First-principles data

rock-salt BaO by optB86b-vdW -> bulk elastic modulus 76 GPa [measured: bulk modulus = 74.06 GPa (298 K, isothermal)]